crystal & space group & system & theory & remark & result \\
\hline
4H-SiC & P63mc & O on C's site next to a vacancy of Si, 4H polytype, charge +1, spin 3/2, on the hexagonal site of C and the quasi-cubic site of Si, about Cs symmetry & DD-PBE0 on HSE06 geometries & a state with opposed spins is lower; not HSE06's ground state & integrated spin density summed over all C sites 2.78 electrons; integrated spin density summed over all O sites 0.02 electrons; integrated spin density summed over all Si sites 0.20 electrons \\
C & Fd-3m & N on C's site next to a vacancy of C, charge -2, spin 1/2, about Cs symmetry & HSE06 hybrid DFT & - & integrated spin density summed over all C sites 0.99 electrons; integrated spin density summed over all N sites 0.01 electrons \\
quartz (SiO$_2$) & P3$_2$21, #154 & $\mathrm{Mg_{Si}}$–$\mathrm{C_{O}}$, q = -1, S = 1/2, approximately C1 symmetry & PBEsol on HSE06 geometries & - & integrated spin density summed over all C sites 0.71 electrons; integrated spin density summed over all Mg sites 0.01 electrons; integrated spin density summed over all O sites 0.20 electrons; integrated spin density summed over all Si sites 0.08 electrons \\